## a Ga dangling bond (backed by two As and one O) with Ge in place of the Ga near the interface of Al2O3 on Ga-terminated GaAs(001), 0.7 Å into the GaAs from interface 1, the upper cation-terminated (001) face of GaAs against Al2O3
HISS results
remark: one site in one model; one charge is only metastable; the same calculation in HSE06 missed its lab check
ε(+2/+1) − E_VBM, GaAs: -0.14 eV